Computed values

LaNb₂O₆(110) surface (C2/m, no. 12), t_film = 3.7 Å; SevenNet-l3i5 (machine-learned potential); surface energy σ: 0.61 J/m2
Hf4C2SiGe (P-6m2), (11-20) surface, 8.1 Å film; rMS-RPBEl (remark: doubtful: it includes the strain energy of another functional's geometry); surface energy σ: 2.22 J/m2
Ti₂NbAl₉(001) surface (Immm, no. 71), t_film = 17.2 Å; HSE12s (remark: doubtful: it includes the strain energy of another functional's geometry); surface energy σ: 2.02 J/m2
TiNbWAl(110) surface (P4mm, no. 99), t_film = 11.5 Å; HSE06 (remark: doubtful: it includes the strain energy of another functional's geometry); surface energy σ: 2.52 J/m2
Zr3PtCu2Al3 (P-62m), (10-10) surface, 22.7 Å film; r²SCAN+SOC (remark: doubtful: it includes the strain energy of another functional's geometry); surface energy σ: 2.21 J/m2
PbSnS3 (Pnma), (010) surface, 3.9 Å film; PET-OMat-S (machine-learned potential); surface energy σ: 0.10 J/m2
YSc₈(110) surface (I4/mmm, no. 139), t_film = 13.8 Å; PET-OMat-S (machine-learned potential); surface energy σ: 1.00 J/m2
Ir₄CoAl₅(110) surface (P4/mmm, no. 123), t_film = 4.2 Å; PBEsol+SOC; surface energy σ: 2.41 J/m2